With r2SCAN meta-GGA, we obtain for an In atom (bonded to 5 O; 3.79 Å from the defect) at interstitial H (charge +1; as a hydroxyl; nearest metals In at 2.6 Å, In at 2.6 Å, In at 2.7 Å, In at 3.2 Å and In at 3.5 Å) in amorphous In-Ga-Zn oxide (In:Ga:Zn = 4:1:1) (remark: such values missed their lab check, which had only other elements; a learned potential made the glass; the structure isn't a minimum in HSE06) a ¹¹⁵In NMR quadrupolar coupling parameter C_Q of -345 MHz and an EFG tensor asymmetry of 0.89.

With r2SCAN+rVV10, we obtain for a free-standing (-111) film of 2 cation layers cut from monoclinic (P21/c) ZrO2 (in-plane lattice relaxed, with areas as cut, bare) (remark: not checked against measurements) a lower principal in-plane strain from the bulk's lattice (positive if tensile) of -3.26 %, a higher principal in-plane strain from the bulk's lattice (positive if tensile) of -2.37 % and an energy gained by relaxing the in-plane lattice of 54.0 meV per cation.

Calculations on the reaction Hf(NMe2)4 → C8H23HfN4* + H* (by C-H scission; Hf(NMe2)4 = tetrakis(dimethylamido)hafnium) at a full inhibitor layer of benzotriazole (bound by benzotriazole → C6H5N3*; 2.0 per nm²) on clean W(110) (A = 1.48 nm² per cell) with rev-vdW-DF2//r2SCAN+rVV10 (remark: not checked against measurements) yield an ETS relative to the separated reactants of -0.08 eV, an activation barrier from the adsorbed state of 0.86 eV, a ΔE‡ shift of the TS level by the inhibitor (inhibited − uninhibited, best site on each) of 2.96 eV and an energy change of reaction from isolated reactants to adsorbed products of -0.47 eV.

Calculations on the reaction Al(N(CH3)2)2(CH3)* → Al(N(CH3)2)2* + CH3* on Al-terminated γ-TiAl(110) with harmonic transition-state theory on r2SCAN+rVV10//rev-vdW-DF2 (remark: the same calculation in rev-vdW-DF2 missed its lab check on barriers; the saddle has no imaginary mode on a rigid slab; the slab's lower magnetic state isn't used) yield a log10 of the rate constant of the forward reaction in s⁻¹ at 200 °C of 5.1, a log10 of the rate constant of the forward reaction in s⁻¹ at 300 °C of 6.5, a log10 of the rate constant of the forward reaction in s⁻¹ at 400 °C of 7.5, a log₁₀(k_−1/s⁻¹), reverse step, per site with θ = 1 for each reacting adsorbate, T = 300 °C of 8.3 and a log10 of the reaction probability per gas-surface collision at 300 °C of 0.0.

Calculations on the reaction H2O* → OH* + H* on Ru(10-15) with harmonic transition-state theory on rev-vdW-DF2 (remark: this method missed its lab check on barriers) yield a log10 of the rate constant of the forward reaction in s⁻¹ at 200 °C of 8.8, a log10 of the rate constant of the forward reaction in s⁻¹ at 300 °C of 9.4, a log10 of the rate constant of the forward reaction in s⁻¹ at 400 °C of 9.8, a log₁₀(k_−1/s⁻¹), reverse step, per site with θ = 1 for each reacting adsorbate, T = 300 °C of 2.0 and a log10 of the reaction probability per gas-surface collision at 300 °C of 0.0.

With transition-state theory on ωB97M(2)//PBE0-D3(BJ), we obtain for the gas-phase reaction InMe2Cl + NH3 → InMeCl(NH2) + CH4 (remark: not checked against measurements; the barrier from the reactants' complex may be much higher) a log10 of the pseudo-first-order rate coefficient (s⁻¹) at 200 °C under 100 Pa of the co-reactant of -7.2, a log10 of the pseudo-first-order rate coefficient (s⁻¹) at 300 °C under 100 Pa of the co-reactant of -5.4 and a log10 of the pseudo-first-order rate coefficient (s⁻¹) at 400 °C under 100 Pa of the co-reactant of -4.2.

Calculations on gaseous CHFI2 (name: fluorodiiodomethane) with r2SCAN-D4//ωB97X-D3(BJ) (remark: not checked against measurements) yield an adiabatic ionization energy (rearranged cation) of 9.08 eV, a vertical first electron affinity of 0.59 eV, an electron affinity (adiabatic) of 1.52 eV and a VDE of the anion of 2.53 eV.

Calculations on the dissociation of MoBr₄ into MoBr₃ and Br in the gas phase with ωB97M-V//ωB97X-D3(BJ) (remark: not checked against measurements) yield a ΔE_diss(0 K) of 2.65 eV.

With r2SCAN+rVV10, we obtain for w-AlN with 6.25% Hf and 2.08% compensating vacancies on the cation sublattice ((0001) film, -2% biaxial strain, one Al₄₄Hf₃N₄₈ SQS, single-domain) (remark: not checked against measurements) a stress-form piezoelectric constant (e33) of 1.28 C/m2, a stress-form piezoelectric constant (e31) of -0.67 C/m2, a stress-form piezoelectric constant (e15) of -0.47 C/m2 and an e31,f of -1.05 C/m2.

With HSE06 on r2SCAN geometries, we obtain for an In atom (bonded to 5 O; 2.95 Å from the defect) at interstitial H (charge -1; as a hydroxyl; nearest metals Ga at 2.4 Å, Ga at 2.4 Å, Ga at 2.5 Å, In at 2.7 Å and In at 2.9 Å) in amorphous phase of In-Ga-Zn-O with 1:4:1 cation stoichiometry (remark: such values missed their lab check, which had only other elements; a learned potential made the glass; metals trap two of the electrons, and in HSE06 such forms are almost never as stable as charge +1; includes a lasting rearrangement of the glass) a ¹¹⁵In NMR quadrupolar coupling parameter C_Q of 171 MHz.

Calculations on an inhibitor layer of tris(dimethylamino)(methyl)silane (bound by SiMe(NMe2)3 → SiC5H15N2* + C2H6N*) on bare Mo(110) (1.54 nm² cell) with rev-vdW-DF2//r2SCAN+rVV10 (remark: r2SCAN+rVV10 missed its lab check on layers' densities and losses) yield a saturation coverage θ_sat (filled until no sites remain or further molecules gain over 1.7 eV less than the first) of 1.3 molecules per nm².

With ωB97M-V//ωB97X-D3(BJ), we obtain for the gas-phase dissociation CH2C≡CH → CH2C + CH (parent molecule: propargyl radical) (remark: not checked against measurements) a ΔE_diss(0 K) of 6.63 eV.